| Formula | Space group | Case | Method | Remark | Result |
|---|---|---|---|---|---|
| orthorhombic SrPdCd$_{2}$ | Cmcm | crystal structure from r2SCAN, cell edges a, c, b in order of increasing length | DFT (PBEsol) | - | product of bulk resistivity and electron mean free path for current along a, with constant mean free path 14.0 ×10⁻¹⁶ Ω m²; ρ₀λ product along b (constant mean free path approximation) 24.9 ×10⁻¹⁶ Ω m²; c-axis ρ₀λ figure of merit in the constant-mean-free-path approximation 11.8 ×10⁻¹⁶ Ω m²; constant-mean-free-path ρλ (harmonic mean over the three principal axes) 15.3 ×10⁻¹⁶ Ω m² |
| TaIr | Pmma | r2SCAN structure, axes b < c < a | LAK | - | product of bulk resistivity and electron mean free path for current along a, with constant mean free path 11.8 ×10⁻¹⁶ Ω m²; ρ₀λ product along b (constant mean free path approximation) 6.42 ×10⁻¹⁶ Ω m²; c-axis ρ₀λ figure of merit in the constant-mean-free-path approximation 10.5 ×10⁻¹⁶ Ω m²; constant-mean-free-path ρλ (harmonic mean over the three principal axes) 8.95 ×10⁻¹⁶ Ω m² |
| orthorhombic TaRuSi | Ima2 | structure optimized with r2SCAN, axes chosen so that b > a > c | hybrid DFT (HSE06) | - | product of bulk resistivity and electron mean free path for current along a, with constant mean free path 13.6 ×10⁻¹⁶ Ω m²; ρ₀λ product along b (constant mean free path approximation) 66.2 ×10⁻¹⁶ Ω m²; c-axis ρ₀λ figure of merit in the constant-mean-free-path approximation 59.8 ×10⁻¹⁶ Ω m²; constant-mean-free-path ρλ (harmonic mean over the three principal axes) 28.4 ×10⁻¹⁶ Ω m² |
| Pd7Se2 | P21/c | r2SCAN structure, axes b < a < c | hybrid DFT (HSE06) | - | constant-mean-free-path ρλ (harmonic mean over the three principal axes) 25.5 ×10⁻¹⁶ Ω m² |
| orthorhombic HfIrGe | Pnma | after r2SCAN structural relaxation, unit cell with b < a < c | LAK | - | product of bulk resistivity and electron mean free path for current along a, with constant mean free path 23.2 ×10⁻¹⁶ Ω m²; ρ₀λ product along b (constant mean free path approximation) 20.3 ×10⁻¹⁶ Ω m²; c-axis ρ₀λ figure of merit in the constant-mean-free-path approximation 15.5 ×10⁻¹⁶ Ω m²; constant-mean-free-path ρλ (harmonic mean over the three principal axes) 19.2 ×10⁻¹⁶ Ω m² |
| orthorhombic Y$_{3}$Tl$_{5}$ | Cmcm | after r2SCAN structural relaxation, unit cell with b < a < c | DFT (r2SCAN) | - | product of bulk resistivity and electron mean free path for current along a, with constant mean free path 22.6 ×10⁻¹⁶ Ω m²; ρ₀λ product along b (constant mean free path approximation) 25.0 ×10⁻¹⁶ Ω m²; c-axis ρ₀λ figure of merit in the constant-mean-free-path approximation 23.0 ×10⁻¹⁶ Ω m²; constant-mean-free-path ρλ (harmonic mean over the three principal axes) 23.5 ×10⁻¹⁶ Ω m² |
| cubic Ca$_{3}$Pb | Pm-3m | crystal structure from r2SCAN | LAK | its Fermi surface is small, so slight doping could change this greatly; it has a gap, or nearly one, in some functional, so may be no metal; the lattice has imaginary phonons at 295 K in one or more functionals | ρ₀λ product (constant mean free path approximation) 441 ×10⁻¹⁶ Ω m² |
| HfCuSi | Pnma | r2SCAN structure, axes b < a < c | hybrid DFT (HSE06) | - | product of bulk resistivity and electron mean free path for current along a, with constant mean free path 14.2 ×10⁻¹⁶ Ω m²; ρ₀λ product along b (constant mean free path approximation) 21.5 ×10⁻¹⁶ Ω m²; c-axis ρ₀λ figure of merit in the constant-mean-free-path approximation 24.1 ×10⁻¹⁶ Ω m²; constant-mean-free-path ρλ (harmonic mean over the three principal axes) 18.9 ×10⁻¹⁶ Ω m² |
| α-WB | - | crystal structure from r2SCAN | r2SCAN+SOC | - | product of bulk resistivity and electron mean free path for current along a, with constant mean free path 9.60 ×10⁻¹⁶ Ω m²; c-axis ρ₀λ figure of merit in the constant-mean-free-path approximation 14.7 ×10⁻¹⁶ Ω m²; constant-mean-free-path ρλ (harmonic mean over the three principal axes) 10.8 ×10⁻¹⁶ Ω m² |
| orthorhombic YPtSn | Pnma | after r2SCAN structural relaxation, unit cell with b < a < c | r2SCAN+SOC | - | product of bulk resistivity and electron mean free path for current along a, with constant mean free path 28.8 ×10⁻¹⁶ Ω m²; ρ₀λ product along b (constant mean free path approximation) 12.5 ×10⁻¹⁶ Ω m²; c-axis ρ₀λ figure of merit in the constant-mean-free-path approximation 28.9 ×10⁻¹⁶ Ω m²; constant-mean-free-path ρλ (harmonic mean over the three principal axes) 20.1 ×10⁻¹⁶ Ω m² |
| B2 PdCu | Pm-3m | - | TASK | not checked against measurements | ρ₀λ product (constant mean free path approximation) 10.7 ×10⁻¹⁶ Ω m² |
| LuSi | Cmcm | r2SCAN structure, axes c < a < b | DFT (r2SCAN) | - | product of bulk resistivity and electron mean free path for current along a, with constant mean free path 46.5 ×10⁻¹⁶ Ω m²; ρ₀λ product along b (constant mean free path approximation) 31.3 ×10⁻¹⁶ Ω m²; c-axis ρ₀λ figure of merit in the constant-mean-free-path approximation 7.45 ×10⁻¹⁶ Ω m²; constant-mean-free-path ρλ (harmonic mean over the three principal axes) 16.0 ×10⁻¹⁶ Ω m² |
| delta′-Al$_{3}$Li | Pm-3m | - | LAK | not checked against measurements | ρ₀λ product (constant mean free path approximation) 8.34 ×10⁻¹⁶ Ω m² |
| CsCl-type LiAg | - | crystal structure from r2SCAN | hybrid DFT (HSE06) | - | ρ₀λ product (constant mean free path approximation) 9.60 ×10⁻¹⁶ Ω m² |
| rhombohedral Sr$_{3}$Au$_{2}$ | R-3 | crystal structure from r2SCAN | r2SCAN+SOC | - | product of bulk resistivity and electron mean free path for current along a, with constant mean free path 53.5 ×10⁻¹⁶ Ω m²; c-axis ρ₀λ figure of merit in the constant-mean-free-path approximation 34.7 ×10⁻¹⁶ Ω m²; constant-mean-free-path ρλ (harmonic mean over the three principal axes) 45.3 ×10⁻¹⁶ Ω m² |
| tetragonal LaOsSi$_{3}$ | I4mm | crystal structure from r2SCAN | r2SCAN+SOC | - | product of bulk resistivity and electron mean free path for current along a, with constant mean free path 23.0 ×10⁻¹⁶ Ω m²; c-axis ρ₀λ figure of merit in the constant-mean-free-path approximation 12.5 ×10⁻¹⁶ Ω m²; constant-mean-free-path ρλ (harmonic mean over the three principal axes) 18.0 ×10⁻¹⁶ Ω m² |
| β-MgPd$_{3}$ | - | - | r2SCAN+SOC | not checked against measurements | ρ₀λ product (constant mean free path approximation) 8.45 ×10⁻¹⁶ Ω m² |
| B2 LuPd | - | - | LAK | not checked against measurements | ρ₀λ product (constant mean free path approximation) 8.39 ×10⁻¹⁶ Ω m² |
| LiBi | P4/mmm | r2SCAN structure | DFT (PBEsol) | - | product of bulk resistivity and electron mean free path for current along a, with constant mean free path 8.63 ×10⁻¹⁶ Ω m²; c-axis ρ₀λ figure of merit in the constant-mean-free-path approximation 16.2 ×10⁻¹⁶ Ω m²; constant-mean-free-path ρλ (harmonic mean over the three principal axes) 10.2 ×10⁻¹⁶ Ω m² |
| tetragonal Ca$_{2}$SnGe$_{2}$ | P4/mbm | crystal structure from r2SCAN | hybrid DFT (HSE06) | - | product of bulk resistivity and electron mean free path for current along a, with constant mean free path 17.2 ×10⁻¹⁶ Ω m²; c-axis ρ₀λ figure of merit in the constant-mean-free-path approximation 25.9 ×10⁻¹⁶ Ω m²; constant-mean-free-path ρλ (harmonic mean over the three principal axes) 19.3 ×10⁻¹⁶ Ω m² |
| hexagonal HfIr$_{3}$B$_{4}$ | P6$_{3}$/m | crystal structure from r2SCAN | LAK | - | product of bulk resistivity and electron mean free path for current along a, with constant mean free path 30.2 ×10⁻¹⁶ Ω m²; c-axis ρ₀λ figure of merit in the constant-mean-free-path approximation 12.4 ×10⁻¹⁶ Ω m²; constant-mean-free-path ρλ (harmonic mean over the three principal axes) 20.5 ×10⁻¹⁶ Ω m² |
| monoclinic La$_{4}$B$_{2}$CI$_{5}$ | C2/m | relaxed using the r2SCAN functional, b the shortest axis and a the longest | LAK | without dispersion, so weakly bound layers or chains may lie too far apart | constant-mean-free-path ρλ (harmonic mean over the three principal axes) 119 ×10⁻¹⁶ Ω m² |
| Zr5Te4 | I4/m | r2SCAN structure | DFT (PBEsol) | - | product of bulk resistivity and electron mean free path for current along a, with constant mean free path 24.8 ×10⁻¹⁶ Ω m²; c-axis ρ₀λ figure of merit in the constant-mean-free-path approximation 27.1 ×10⁻¹⁶ Ω m²; constant-mean-free-path ρλ (harmonic mean over the three principal axes) 25.5 ×10⁻¹⁶ Ω m² |
| AuCu3-type YIn3 | Pm-3m | - | DFT (PBEsol) | not checked against measurements | ρ₀λ product (constant mean free path approximation) 11.1 ×10⁻¹⁶ Ω m² |